Within hybrid DFT (HSE06), L12 VCo₃ is found to have a calculated band gap of 0.00 eV. Within hybrid DFT (HSE06), Hf₄GeC₂Bi(112̄0) surface (space group P6̄m2) (6.7 Å film) is found to have a calculated band gap of 0.00 eV. Within hybrid DFT (HSE06), the (110) surface of Hf5Ru4Ni (space group P4/mmm) (4.5 Å film) is found to have a calculated band gap of 0.00 eV. The (0001) surface of Ir2In3 (space group P-3m1) (11.0 Å film) was studied in hybrid DFT (HSE06), where its calculated band gap equals 0.00 eV. Within hybrid DFT (HSE06), a (110) film of Mg4ZnGa (about 12 Å thick, with Si for the outermost Ga) is found to have a calculated band gap of 0.00 eV. Within HLE17, Cr2Cu2SbS6 (space group C2/m) is found to have a calculated band gap of 0.38 eV. Within DFT (r2SCAN), Mo₂IrCo(110) surface (space group P4/mmm) (7.6 Å film) is found to have a calculated band gap of 0.00 eV. Co₅Te₆ (space group R3̄) was studied in hybrid DFT (HSE06), where its calculated band gap equals 0.00 eV.